Calculated properties

[GGA-PBEsol] rhombohedral LuOH (R-3m): single-crystal elastic constant C33 = 191.4 GPa, single-crystal elastic constant C44 = 66.79 GPa, Hill-averaged Poisson ratio = 0.286, longitudinal sound velocity v_l (polycrystalline) = 4.778 km s⁻¹, polycrystalline shear wave velocity = 2.616 km s⁻¹, Debye temperature from elastic wave velocities = 384.3 K
[HSE06+D3(BJ)] C4N5Se3 (P-1): heat of formation = 0.54 eV/atom
[SevenNet-0 (machine-learned potential)] rhombohedral silver aluminum oxide (AgAlO2) (R-3m), on the lattice of AgGaO2: G_H = 49.17 GPa, Young's modulus E in the Hill approximation = 127.8 GPa, single-crystal elastic constant C11 = 182.3 GPa, single-crystal elastic constant C12 = 59.55 GPa, single-crystal elastic constant C13 = 46.51 GPa, single-crystal elastic constant C33 = 302.4 GPa
[GGA-PBEsol] tetragonal SnNa2MgSe4 (I-4): calculated smallest valence-to-conduction band gap at the same k-point = 1.651 eV
[r2SCAN meta-GGA] orthorhombic ZrLaNO2 (Pmma), on the lattice of LaTiNO2: avg. NN distance r_NN = 2.067 Å, mean bond length between the Zr site and its 6 nearest neighbours = 1.991 Å
[PET-OMat-S (machine-learned potential)] Ga4Al3Sb4As3 (Imm2): Debye temperature from elastic wave velocities = 284.8 K
[r2SCAN meta-GGA] rhombohedral Sn3Si4C2Ge5 (R3m): calculated band gap = 0.00 eV
[EAM (force field)] tetragonal Al2Co4MoTa (P4/mmm), -1.5% biaxial strain in the (001) plane: E_strain = 0.048 meV atom⁻¹, mean biaxial stress (tension positive) = 0.146 GPa
[BLYP] tetragonal VHf2Si2 (P4/mbm): heat of formation = -0.52 eV/atom
[GFN1-xTB (tight binding)] AgCu7 (Fm-3m): longitudinal sound velocity v_l (polycrystalline) = 3.780 km s⁻¹, polycrystalline shear wave velocity = 1.696 km s⁻¹, Debye temperature from elastic wave velocities = 233.3 K
[r2SCAN meta-GGA] trigonal In2NiAg (P3m1), at 8 GPa: relative volume change = -8.503 %
[DFT-LDA] trigonal Pb2ZnPt2 (P-3m1): average volume per atom = 20.9 A^3/atom